| formula | symmetry | method | mean distance from the Tl site to its 12 nearest neighbours [Å] |
|---|---|---|---|
| monoclinic Tl$_7$Sn$_3$ | C2/m | GGA-PBEsol | 3.415 |